Simulation summary

| Formula | Symmetry | System | Functional | Remark | Atomic spin population (Voronoi partitioning) [electrons] |
|---|---|---|---|---|---|
| monoclinic HfO2 | P21/c | carbon-titanium pair (C_O–Ti_Hf), charge -1, spin 1/2, on the O site with 4 Hf at a mean 2.20 Å, about C1 symmetry, nucleus: Hf with 6 O at 2.03 to 2.28 Å and 1 C at 2.25 Å, 2.25 Å from the atom with the most spin | DD-PBE0 on HSE06 geometries | this charge is never the stable one | 0.024 |
| 3C-SiC | F-43m | platinum at the silicon position (Pt_Si), 3C polytype, charge +1, spin 1/2, about C1 symmetry, nucleus: Si with 4 C at 1.88 to 1.90 Å, 3.15 Å from the atom with the most spin | PBEsol on HSE06 geometries | - | 0.013 |